| formula | symmetry | system | method | ionization potential [eV] |
|---|---|---|---|---|
| Ba4TiIr2O12 | R-3m | (0001) surface | r2SCAN | 4.93 |
| FrHgSb | P6_3/mmc, hexagonal | (11-24) slab | r2SCAN+rVV10 | 3.64 |
| AgSbTe | P-1, triclinic | (010) slab | r2SCAN+rVV10 | 4.89 |
| B3AsP2 | Imm2 | (100) surface | r2SCAN+rVV10 | 5.66 |
| Zn2SbAs | P2_12_12_1, orthorhombic | (001) slab | r2SCAN+rVV10 | 4.72 |
| α-boron oxide | - | (10-11) slab | r2SCAN+rVV10 | 8.48 |
| P3N5 | P21/c | (10-1) surface | PBEsol | 6.94 |
| BiSnTe3 | R-3, rhombohedral | (0001) slab | r2SCAN+rVV10 | 5.17 |
| LiAlSe2 | I-42d | (110) surface | r2SCAN | 6.35 |
| Cu2MgGeSe4 | Pmn2_1, orthorhombic | (010) slab | r2SCAN+rVV10 | 5.14 |
| B6OS6 | P-3m1, trigonal | (0001) slab | r2SCAN+rVV10 | 6.01 |
| LaTcO2N | Pnma, orthorhombic | (112) slab | r2SCAN | 3.99 |